Simulation summary

We ran HSE06 hybrid DFT on BeMn3Te4 (No. 115) (+0.75% strain applied along the [110] axis) and found that its net magnetic moment μ is 0.00 μB/atom.
We ran r2SCAN meta-GGA on Co3Ni3Pt2 (R3m) and found that its net magnetic moment μ is 1.12 μB/atom.
When PtNi3O6 (No. 146) is calculated with rVV10 (remark: not the ground state), the net magnetic moment μ is 0.40 μB/atom.
When Ba2PrRuO6 (No. 123) is calculated with HLE17, the net magnetic moment μ is 0.41 μB/atom.
When LiNi5 (No. 155) (FM ordering) is calculated with WC, the net magnetic moment μ is 0.44 μB/atom.
We ran r2SCAN meta-GGA on MoRh2Al3 (P4/mmm) and found that its net magnetic moment μ is 0.11 μB/atom.
We ran optB88-vdW on FeSn2 (No. 70) and found that its net magnetic moment μ is 0.63 μB/atom.
When Fe3Rh4Si (No. 139) is calculated with r2SCAN meta-GGA, the net magnetic moment μ is 0.00 μB/atom.
We ran r²SCAN-L on Cr3MnSe8 (No. 166) and found that its net magnetic moment μ is 0.82 μB/atom.
We ran AM05 on RuNiF6 (No. 148) and found that its net magnetic moment μ is 0.50 μB/atom.
When USb2 (P4/nmm) is calculated with DFT-LDA (remark: not the ground state), the net magnetic moment μ is 0.57 μB/atom.
When C14H24N2NiO15P4 (C2/c) (at 2 GPa) is calculated with HSE06 hybrid DFT, the net magnetic moment μ is 0.03 μB/atom.
We ran DFT (PBEsol) on FePd7 (No. 225) (+0.75% (110) biaxial strain) and found that its net magnetic moment μ is 0.65 μB/atom.
We ran r2SCAN meta-GGA on Pd9Ni2Au (No. 123) and found that its net magnetic moment μ is 0.39 μB/atom.
When ordered RhCoHgAl0.75Ga0.25 (No. 215) (at a pressure of 3 GPa) is calculated with DFT (PBEsol), the net magnetic moment μ is 0.04 μB/atom.
We ran r2SCAN meta-GGA on Ta5VAu2 (No. 115) and found that its net magnetic moment μ is 0.27 μB/atom.